First-principles data

| compound | symmetry | functional | strongest infrared line [cm-1] | strongest infrared line's intensity [km/mol] | total infrared intensity [km/mol] | highest polar longitudinal frequency [cm-1] |
|---|---|---|---|---|---|---|
| Y₃NTe₃ | P2₁/c | r2SCAN+rVV10 and r2SCAN | 529 | 1456 | 5789 | 578 |
| V₂P₄S₁₃ | P1̄ | r2SCAN+rVV10 and HSE06 | 388 | 675 | 6412 | 646 |
| MnCu₂SiS₄ | I4̄2m | r2SCAN and PBEsol+U | 484 | 1107 | 2368 | 522 |
| MnCs₃F₇ | P4/mbm | r2SCAN+U and HSE06 | 604 | 1083 | 2339 | 659 |
| GaLuO₃ | P6₃cm | r2SCAN | 331 | 1101 | 3420 | 715 |
| CaSi(PO4)2 | C2/m | r2SCAN | 976 | 1836 | 9918 | 1269 |
| ilmenite NaSbO3 | R-3 | r2SCAN | 509 | 860 | 2493 | 693 |
| AgSiF₅ | C2/c | r2SCAN | 284 | 714 | 2346 | 891 |